Calculated properties

crystal & space group & system & functional & remark & result & observed \\
\hline
AgCd2AlS4 & I-42m & - & PET-OMat-S (machine-learned potential) & - & elastic stiffness c44 25.91 GPa; ω_max(Γ) of the simulation cell 407.2 cm-1; VRH Poisson's ratio 0.356; longitudinal sound speed in the polycrystalline material 4.367 km/s; speed of sound (shear waves, polycrystal) 2.063 km/s; Debye temperature ΘD from the average sound velocity 240.2 K & - \\
barium manganese trioxide & R3m & - & PBEsol+DMFT & - & largest long-lived d-shell local moment in the paramagnetic state 2.923 μB; maximum equal-time d-shell moment 3.133 μB & - \\
GdGeSc (001) & I4/mmm & 15.5 Å thick film & HSE & - & theoretical band-gap energy 0.00 eV & - \\
CrIrTi2 & P4/mmm & neutral titanium-on-iridium antisite, 32-atom supercell & MS-PBEl & doubtful: the average over energy may be far from the value at the Fermi level itself, and can even change the other way & electronic DOS in a window of about ±0.4 eV centered on the Fermi energy 0.964 states/eV per atom & - \\
Nb4Sn3 & I4/mmm & - & GGA-PBEsol & - & bulk modulus B 149 GPa & - \\
As2Au3KNa2 & R-3m & - & GGA-PBEsol & - & bulk modulus B 35 GPa & - \\
SSeTeZn3 & Pm & neutral sulfur monovacancy (site 2 of 2), 24-atom supercell, referenced to the pure elements & r²SCAN & - & formation enthalpy 4.01 eV & - \\
ordered Sr0.8Ca0.2S (100) & I4/mmm & 8.4 Å thick film & r2SCAN+rVV10 & - & E_surf 1.02 J m⁻² & - \\
zinc(II) selenide (11-20) & R3m & 9.9 Å thick film & mBEEF & doubtful: it includes the strain energy of another functional's geometry & E_surf 0.32 J m⁻² & ZnSe (F-43m): surface energy 0.6 J/m² ((110) face, fracture energy, fracture experiments) \\
YSnSe2O & P4/nmm & neutral Se-on-Sn antisite, 30-atom cell & r2SCAN+D3(BJ)+SOC & doubtful & electronic DOS in a window of about ±0.4 eV centered on the Fermi energy 0.176 states/eV per atom & - \\
KBiSTe & R3m & (11-20) surface, 4.3 Å film & HSE12 & - & theoretical minimum direct band gap 2.989 eV & - \\
CaNi3Sr (11-20) & P3m1 & 8.0 Å thick film & GGA-PBEsol & - & theoretical band-gap energy 0.00 eV & - \\
TiZn3 (0001) & P63/mmc & 4.3 Å thick film & vdW-DF-C09 & doubtful & vacuum work function 4.05 eV & - \\
MnFeAl2 & I-4m2 & (100) surface, 5.4 Å film & LDA & - & theoretical band-gap energy 0.00 eV & - \\
MgPb4S4Se & I4/m & - & r²SCAN & - & enthalpy of formation -0.83 eV per atom & - \\
In2Rh & P4/mmm & ruthenium substituting for rhodium, substitution level 1/8 & r2SCAN+rVV10 & - & electronic DOS in a window of about ±0.4 eV centered on the Fermi energy 0.453 states/eV per atom & - \\